When a near-interface As vacancy at Al2O3 on As-terminated GaAs(001) (9.4 Å into the GaAs from interface 1, the upper As-terminated (001) face of GaAs against Al2O3, at a site bonded to 4 Ga) is calculated with r²SCAN (remark: one site in one model; shallow levels aren't counted; the defect moves or rebonds away from this site), the q(E_F = E_VBM), GaAs is 1 e and the stable defect charge state at E_F = E_C of GaAs is -3 e.